OH-terminated amorphous HfO2 (6.7 OH nm⁻²), surface Hf atom (bonded to 6 O and H; 3.3 Å below the adsorbate-free surface's top heavy atom) beside intact adsorbed SiHMe3, areal coverage of 0.84 per square nanometer
functional: HSE06 ΔSCF on r2SCAN+rVV10 geometries
remark: its lab check passed, but had no case like this; one small patch, and a learned potential made the glass; less sure for a transition metal in a compound
core-level Hf 4f7/2 binding-energy shift (relative to the substrate's own line): 0.22 eV